Computed values

1. fluorinated anatase TiO2(101), with 5.2 terminal F and 5.2 bridging F per nm², surface Ti atom (bonded to 2 F and 4 O, and to O of the adsorbate; 1.5 Å below the adsorbate-free surface's top heavy atom) beside intact adsorbed HCOOH, coverage 0.86 per nm²: r2SCAN ΔSCF on r2SCAN+rVV10 geometries (remark: its lab check passed, but had no case like this; less sure for a transition metal in a compound) ΔEB(Ti 2p3/2) relative to the substrate line 0.74 eV, initial-state Ti 2p3/2 chemical shift referenced to the substrate signal 0.48 eV, core-hole screening contribution to the Ti 2p3/2 BE shift relative to the substrate signal 0.26 eV